Computed values

formula; space group; system; theory; remark; result; experiment
tetragonal Hf2Au3; P4/nmm, tetragonal; (100) slab, thickness t = 7.0 Å; r²SCAN; -; vacuum work function 4.0 eV; -
orthorhombic NaLi2AsO4; Pmn2_1, orthorhombic; (110) slab, thickness t = 8.4 Å; TM; -; ionisation energy 5.5 eV; -
phi-AgIn2; I4/mcm, tetragonal; Ru_In, doped with 25% ruthenium; GGA-PBEsol; -; electronic density of states near the Fermi level (within about 0.4 eV) 0.535 states/eV per atom; -
KTl2AgH4; Imm2; -; HSE06+BSE; -; median photon energy of the optical transitions 3.300 eV; -
orthorhombic ytterbium chromite (YbCrO3); Pnma, orthorhombic; -; GGA-PBEsol; "doubtful; 4f levels left out; 4f moments left out"; highest spin magnetic moment among all atomic sites 2.732 μ_B; ordered moment = 2.8 μB (orthorhombic perovskite, for Cr, neutron diffraction)
orthorhombic HfMoO4; Cmmm, orthorhombic; (100) slab, thickness t = 10.0 Å; HSE12; -; magnetic moment per atom 0.3 μ_B/atom; -
MgScRhPd; -; film with its surfaces parallel to the (110) planes, around 11 angstroms thick, outermost magnesium swapped out for silver; GGA-PBEsol; -; "mean nearest-neighbor separation 2.665 Å; distance between the outermost atomic planes 9.225 Å; distance from a substituent to the closest unsubstituted atom of the slab 2.772 Å"; -
BaNiCu2; R-3m; Fe substituting for Cu, 1 in 16; vdW-DF2; -; "electronic density of states near the Fermi level (within about 0.4 eV) 0.656 states/eV per atom; electron spin polarization in an energy window around E_F -6.70 %; net magnetic moment of the simulation cell (spin only) 2.812 μ_B; highest spin magnetic moment among all atomic sites 2.378 μ_B"; -
tetragonal BaMgAg; I4/mmm, tetragonal; -; LDA; -; calculated VBM–CBM gap 0.0 eV; -
cubic Cr4AlTe8; F-43m, cubic; V_Cr^0, 26-site supercell, all Δμ = 0 relative to the elemental phases; r²SCAN; -; formation energy 2.5 eV; -
tetragonal RbKMgH4; I4mm, tetragonal; (100) slab, thickness t = 4.1 Å; GGA-PBEsol; -; conduction band minimum below the vacuum level 0.8 eV; -
rhombohedral RaB2SnO6; R-3, rhombohedral; V_Sn^0, 40-site supercell, all Δμ = 0 relative to the elemental phases; optB88-vdW; doubtful: it includes the strain energy of another functional's geometry; formation energy 11.6 eV; -
trigonal Ba3Sn2BiO9; P-3m1, trigonal; V_Ba^0 (site 2 of 2), 30-site supercell, all Δμ = 0 relative to the elemental phases; r²SCAN; -; formation energy 8.0 eV; -
tetragonal Ag2Al; P4/nmm, tetragonal; (001) slab, thickness t = 12.0 Å; GGA-PBEsol; -; E_surf 1.3 J m-2; -
orthorhombic NbMo4; Fmmm, orthorhombic; (010) slab, thickness t = 4.5 Å; r²SCAN; -; "mean nearest-neighbor separation 2.545 Å; distance between the top and bottom atomic planes of the slab 2.453 Å; shortest interatomic distance 2.466 Å"; -
orthorhombic silver thioarsenate (Ag3AsS4); Pmn2_1, orthorhombic; Zn_As, 1 of 4 replaced; r2SCAN+D3(BJ); -; substitutional energy 1.0 eV; -
cubic Mg3Gd; Fm-3m, cubic; (110) slab, thickness t = 7.7 Å; GGA-PBEsol; not the ground state; "electron spin polarization in an energy window around E_F -41.39 %; highest spin magnetic moment among all atomic sites 7.182 μ_B"; -
Sc2O2ClBr; Pmm2; -; N12; -; "mean high-frequency relative permittivity 3.735; mean long-wavelength refractive index 1.933"; -
rhombohedral BiFeAl2O6; R3, rhombohedral; V_O^0 (3-fold site), 40-site supercell, all Δμ = 0 relative to the elemental phases; optB88-vdW; "not the ground state; doubtful: it includes the strain energy of another functional's geometry"; formation energy 3.5 eV; -
ZrPt12In3; P4/mmm; -; r²SCAN; -; electronic density of states near the Fermi level (within about 0.4 eV) 0.562 states/eV per atom; -
CaAl2Se4; -; film with its surfaces parallel to the (100) planes, around 7 Å in thickness, indices relative to the ordered structure's axes, outermost Se exchanged for S; GGA-PBEsol; -; calculated VBM–CBM gap 3.2 eV; -
monoclinic Pd6Ag5Sn; P2/m, monoclinic; -; optPBE-vdW; -; electronic density of states near the Fermi level (within about 0.4 eV) 0.290 states/eV per atom; -
tetragonal ScHfZn2; P4/mmm, tetragonal; (110) slab, thickness t = 4.6 Å; r²SCAN; -; vacuum work function 3.7 eV; -
rhombohedral InGa4As2Sb3; R3m, rhombohedral; P_Sb (site 3 of 3), 1 of 9 replaced; r²SCAN; -; "lattice parameter a 4.237 Å; lattice parameter c 51.93 Å; ⟨d⟩ from the doped site to its 4 NNs 2.462 Å; relative change in volume per atom -2.310 %"; -
NiAu2CuSn2; Immm; -; r2SCAN+rVV10; -; calculated VBM–CBM gap 0.0 eV; -
rhombohedral Na2ZrTeO6; R-3, rhombohedral; (11-20) slab, thickness t = 11.1 Å; r²SCAN; -; ionisation energy 6.8 eV; -
trigonal RbAgPtF6; P312, trigonal; Ag_i^0, supercell of 27 atoms; HSE12s; -; "calculated widest DOS gap near the Fermi level E_F 3.461 eV; calculated HOMO-LUMO energy gap ΔE_HL 0.000 eV"; -
NiC4N6; P42/mnm; -; r²SCAN; -; "calculated widest DOS gap near the Fermi level E_F 2.373 eV; calculated HOMO-LUMO energy gap ΔE_HL 2.373 eV"; -
FeIrCo4; Pmmm; -; HSE; not the ground state; "electronic density of states near the Fermi level (within about 0.2 eV) 0.354 states/eV per atom; electron spin polarization in an energy window around E_F -40.61 %; highest spin magnetic moment among all atomic sites 3.220 μ_B"; -
aragonite (calcium carbonate); -; (001) slab, thickness t = 11.9 Å; HSE; -; ionisation energy 6.2 eV; -
monoclinic Lu4Te3S2O2; C2, monoclinic; -; mTASK; -; hole conductivity effective mass (directional harmonic mean) 0.320 m₀; -
monoclinic Sr5MgSn2O; Cm, monoclinic; -; SevenNet-l3i5 (machine-learned potential); -; formation energy from the elements -0.9 eV/atom; -